At the GAM level, monoclinic GaInO3 (space group P2/m) (remark: doubtful) shows a hole mass (harmonic mean over directions) of 1.654 m_e.
According to SOGGA, tetragonal Pb2Lu2O5 (space group P4/mmm) (at the lattice parameters of Ba2Lu2O5) has a hole mass (harmonic mean over directions) of 0.521 m_e, an elastic constant C11 of 88.49 GPa, an elastic constant C12 of 164.7 GPa, an elastic constant C13 of 56.32 GPa and an elastic constant C33 of 112.6 GPa.
According to r2SCAN, Nb2Rh2GaBi (space group I-42d) has a hole mass (harmonic mean over directions) of 0.545 m_e, a shear modulus (Hill average) of 63.34 GPa, a Young's modulus (Hill average) of 168.1 GPa, an elastic constant C11 of 236.9 GPa and an elastic constant C12 of 126.7 GPa.
At the vdW-DF2 level, trigonal SrNb2O6 (space group P-31m) (remark: doubtful) shows a hole mass (harmonic mean over directions) of 3.382 m_e.
According to rev-vdW-DF2, orthorhombic PF3 (space group Ama2) (at 4 gigapascals) (remark: doubtful) has a hole mass (harmonic mean over directions) of 5.803 m_e.
At the PBEsol level, tetragonal Cs2NiCl5 (space group P4/mmm) (remark: doubtful) shows a hole mass (harmonic mean over directions) of 0.307 m_e.
At the HLE17 level, tetragonal CSe2 (space group P42/mnm) (at 1 gigapascals) (remark: doubtful) shows a hole mass (harmonic mean over directions) of 0.854 m_e.
According to MS2, In2O3 (space group C2/m) (at 5 GPa) has a hole mass (harmonic mean over directions) of 1.191 m_e.
At the GAM level, tetragonal CsNa2OCl (space group P4/mbm) (remark: doubtful) shows a hole mass (harmonic mean over directions) of 1.319 m_e.
At the r2SCAN+D3(BJ) level, C4H20Cl6Ir2O6 (space group P-1) (-1.6% biaxial strain in the (001) plane) (remark: doubtful) shows a hole mass (harmonic mean over directions) of 7.880 m_e.
According to LDA, brookite TiO2 (sheared by +4.5% between the [010] and [001] axes) has a hole mass (harmonic mean over directions) of 1.535 m_e. Experiment gives unstrained TiO2 (anatase, I41/amd) a hole mass of 0.8 m_e.
At the r2SCAN+D3(BJ) level, triclinic C7H3ClN2O2 (space group P-1) (at 3 gigapascals) (remark: doubtful) shows a hole mass (harmonic mean over directions) of 2.829 m_e.
According to PBEsol, tetragonal BaCaBiF (space group P4/nmm) (remark: doubtful) has a hole mass (harmonic mean over directions) of 0.693 m_e.
At the r2SCAN level, Pb5S2Se2Te (space group R3m) (remark: doubtful) shows a hole mass (harmonic mean over directions) of 0.149 m_e.
At the rVV10 level, C18H12F4 (space group P-1) (+2% uniaxial strain along [010]) (remark: doubtful) shows a hole mass (harmonic mean over directions) of 0.566 m_e.
At the r2SCAN+rVV10 level, C7H11NO4 (space group P21) (at 4 GPa) shows a hole mass (harmonic mean over directions) of 2.088 m_e.
At the PBEsol level, hexagonal LiAlO2 (space group P63/mmc) (at 8 gigapascals) shows a hole mass (harmonic mean over directions) of 1.228 m_e.
According to LAK, monoclinic Mg2Cu4SiGeS6Se2 (space group Cm) (at 5 gigapascals) has a hole mass (harmonic mean over directions) of 0.717 m_e.
At the TASK level, monoclinic C12H8AgN5O3 (space group C2) (at 4 gigapascals) (remark: doubtful) shows a hole mass (harmonic mean over directions) of 4.550 m_e.
According to non-SCC DFTB+LJ (tight binding), C4H12Si (space group Pnma) (at 4 GPa) (remark: doubtful) has a hole mass (harmonic mean over directions) of 8.776 m_e.
At the vdW-DF-cx level, TlAlF6 (space group R-3) shows a hole mass (harmonic mean over directions) of 3.140 m_e, a shear modulus (Hill average) of 29.05 GPa, a Young's modulus (Hill average) of 72.41 GPa, an elastic constant C11 of 83.22 GPa and an elastic constant C12 of 15.26 GPa.
According to LAK, rhombohedral KTlMnSnI6 (space group R3) has a hole mass (harmonic mean over directions) of 0.506 m_e and a largest spin moment on one atom of 4.476 μB.
According to r2SCAN, monoclinic Ga2Al2NP3 (space group Cm) ((100) plane strained biaxially by +2%) has a hole mass (harmonic mean over directions) of 0.283 m_e, an energy relative to the unstrained cell of 10.28 meV/atom and a mean in-plane stress, positive in tension of 4.547 GPa.
According to r2SCAN, monoclinic Y3Al3In2N8 (space group P2/m) has a hole mass (harmonic mean over directions) of 0.682 m_e.
At the r2SCAN+D3(BJ) level, monoclinic BiSb3S3Te3 (space group Pm) (remark: doubtful: the gap is so narrow that the bands may be inverted) shows a hole mass (harmonic mean over directions) of 0.143 m_e.
At the r2SCAN level, tetragonal CuPS3 (space group P42/mnm) (at 1 gigapascals) shows a hole mass (harmonic mean over directions) of 1.313 m_e.
At the r2SCAN+D3(BJ) level, GaAlTe2 (space group P-6m2) shows a hole mass (harmonic mean over directions) of 0.307 m_e, a shear modulus (Hill average) of 15.57 GPa, a Young's modulus (Hill average) of 38.60 GPa, an elastic constant C11 of 77.20 GPa and an elastic constant C12 of 21.95 GPa.
According to r2SCAN, monoclinic Mg4HfGeO8 (space group C2/m) (remark: doubtful) has a hole mass (harmonic mean over directions) of 7.280 m_e.
According to HSE06, monoclinic C4H7BrINS2 (space group Cc) (remark: doubtful) has a hole mass (harmonic mean over directions) of 6.601 m_e.
At the vdW-DF-cx level, orthorhombic Tl2PdF3Br (space group Amm2) (sheared by +6.75% between the [001] and [100] axes) (remark: doubtful) shows a hole mass (harmonic mean over directions) of 2.345 m_e.
According to mBJ, hexagonal CsAs4N3O6 (space group P6/mmm) (sheared by +3.6% between the [1-100] and [11-20] axes) (remark: doubtful) has a hole mass (harmonic mean over directions) of 2.931 m_e.
According to PBEsol, monoclinic SbGa3Se4Te2 (space group Cm) (remark: doubtful) has a hole mass (harmonic mean over directions) of 0.565 m_e.